| Crystal | System | Theory | Remark | Adsorption energy prior to reaction (negative values indicate binding) [eV] | Energy of reaction ΔEr (reactants and products both separated) [eV] | Reaction energy ΔEr before product desorption, referenced to the separated reactants [eV] | Desorption energy of the gaseous byproduct [eV] |
|---|---|---|---|---|---|---|---|
| α-cristobalite SiO2(101) surface with 4.9 single silanol groups/nm² | reaction O-H* + SiMe2Cl2 → O-SiMe2Cl* + HCl (first ligand exchange), simulation cell of area 1.63 nm² | HSE06-D3(BJ)//r2SCAN+rVV10 with a CCSD(T) cluster correction | not checked against measurements | -0.61 | -0.54 | -0.73 | 0.19 |